Computed values

compound; space group; theory; formation energy [eV/atom]
Y4Rh3PtBiTe3; R3m; r2SCAN+rVV10; -1.19